Simulation summary

- In hopping along the Cu/TiN coincidence interface (Cu(111) ∥ TiN(111), N-terminated), 4:3 heterointerface supercell, azimuthal angle 30°, misfit strain of -2.4% and -2.4% accommodated in TiN: GGA-PBEsol (remark: the same calculation in r2SCAN missed its lab check; an idealized interface) migration barrier of the pair of substitutional In and a vacancy on Cu sites (along [-101]) 0.94 eV, migration barrier of the pair of substitutional In and a vacancy on Cu sites (along [1-21]) 0.94 eV